Simulation summary

r2SCAN gives W substituting for Ni at the Σ3 (112)[1-10] symmetric tilt grain boundary in NiAl with the CsCl structure (segregation site: most open Ni, boundary area per solute atom = 0.80 nm²) (remark: not checked against measurements) an E_seg relative to a substitutional site in bulk NiAl (negative if bound) of -0.59 eV.